Computed values

Q: What does rev-vdW-DF2 give for a bilayer of α-In2Se3-type In2Te3 (fourfold side down) midway between AbBcA BaAcB and AbBcA CbBaC stacking (site order: bottom to top, uppercase = anion) (remark: not checked against measurements; rough, as the gap is nearly or fully closed; a layer's own planes slip at some shifts, so it may keep its form only by symmetry)?
A: The ΔV (top vacuum − bottom vacuum) is -1360.5 mV.

Q: What does optB86b-vdW give for a bilayer of α-In2Se3-type Ga2Te3 (fourfold side down) midway between AbBcA BcCaB and AbBcA CaAbC stacking (site order: bottom to top, uppercase = anion) (remark: not checked against measurements; rough, as the gap is nearly or fully closed; a layer's own planes slip at some shifts, so it may keep its form only by symmetry)?
A: The ΔV (top vacuum − bottom vacuum) is -846.0 mV.

Task: estimate the rev-vdW-DF2 result for HfSSe stacked AbC CaB on a HfS2 layer, its Se side down and S side up (Se-Hf-S) (stacking order: bottom → top, anions: uppercase, in-plane lattices: strained to match) (remark: not checked against measurements).
Answer: ΔV (top vacuum − bottom vacuum) 33.2 mV

Q: What does optB86b-vdW give for a bilayer of GaSe-type Ga2SeTe (Se-Ga-Ga-Te from the bottom) on SnSe2 midway between AbC AbbA and AbC BccB stacking (stacking order: bottom → top, anions: uppercase, in-plane lattices: strained to match) (remark: not checked against measurements; rough, as the gap is nearly or fully closed)?
A: The ΔV (top vacuum − bottom vacuum) is 505.5 mV.

Q: What does HSE06-D3(BJ) on r²SCAN+rVV10 geometries give for a bilayer of HfSSe (Se-Hf-S from the bottom) on SnS2 in AbC CaB stacking (sites lettered from the bottom, anions in capitals, strained to a common lattice) (remark: not checked against measurements)?
A: The ΔV (top vacuum − bottom vacuum) is -26.2 mV.

Q: What does HSE06-D3(BJ) on r²SCAN+rVV10 geometries give for a bilayer of GaSe-type Ga2SSe (S-Ga-Ga-Se from the bottom) on GaSe in AbbA CbbC stacking (stacking order: bottom → top, anions: uppercase, in-plane lattices: strained to match) (remark: not checked against measurements)?
A: The ΔV (top vacuum − bottom vacuum) is 212.9 mV.

Task: estimate the r²SCAN+rVV10 result for an AP-stacked CdI2-type ZnI2 bilayer in the AbC AcB registry (site order: bottom to top, uppercase = anion) (remark: not checked against measurements).
Answer: ΔV (top vacuum − bottom vacuum) 3.8 mV, ΔV (electrostatic potential averaged over atomic sites, top layer − bottom layer) 4.3 mV and interlayer charge transfer (electrons moved from the lower to the upper layer) -0.06 ×10¹² cm⁻²

Task: estimate the HSE06-D3(BJ) on r²SCAN+rVV10 geometries result for PtSSe stacked AbC AcB on a PtSe2 layer, its S side down and Se side up (S-Pt-Se) (stacking order: bottom → top, anions: uppercase, in-plane lattices: strained to match) (remark: not checked against measurements).
Answer: ΔV (top vacuum − bottom vacuum) 709.8 mV

Q: What does rev-vdW-DF2 give for a parallel bilayer of MgBr2 on SnSe2 midway between AbC AbC and AbC BcA stacking (sites lettered from the bottom, anions in capitals, strained to a common lattice) (remark: not checked against measurements)?
A: The ΔV (top vacuum − bottom vacuum) is 125.6 mV.

Task: estimate the HSE06-D3(BJ) on r²SCAN+rVV10 geometries result for a parallel bilayer of GaSe-type AlSe on GaSe in AbbA CaaC stacking (stacking order: bottom → top, anions: uppercase, in-plane lattices: strained to match) (remark: not checked against measurements).
Answer: ΔV (top vacuum − bottom vacuum) 30.2 mV